First-principles data

## MgNa2Te4Zr in P2/m
DFT-PBEsol results
wavenumber of the lowest-lying optical phonon at the Brillouin zone centre (negative if imaginary): 33.27 cm-1